HgZn2S3 (Fdd2, #43)
functional: DFT-r2SCAN
net magnetic moment μ: 0.00 μB per atom

NbMoGeSi3 (P4mm, #99)
functional: DFT-r2SCAN
net magnetic moment μ: 0.00 μB per atom

MgSc6O3N4 (R3, #146)
functional: DFT-r2SCAN
net magnetic moment μ: 0.00 μB per atom

PaCoGe (P6_3mc, #186)
functional: DFT-r2SCAN
net magnetic moment μ: 0.00 μB per atom

Y2Cr2O7 (I4_1/a, #88)
functional: r2SCAN+U
net magnetic moment μ: 0.36 μB per atom

GaAsHI (P3m1, #156)
functional: HSE06+D3
net magnetic moment μ: 0.00 μB per atom

LiGe2Br5 (Cm, #8)
functional: r2SCAN+rVV10
net magnetic moment μ: 0.00 μB per atom

Ti3S4 (P6_3/m, #176)
functional: DFT-PBEsol
net magnetic moment μ: 0.00 μB per atom